Q: What does DFT (r2SCAN) give for interstitially incorporated Ti in amorphous Pd$_{80}$Si$_{20}$ (relaxed from the largest voids, site-averaged) (remark: this method missed its lab check; a learned potential made the glass; other atoms move most in some hops; single hops understate the barrier to diffusion)?
A: The lowest hopping barrier (single jump) is 0.74 eV.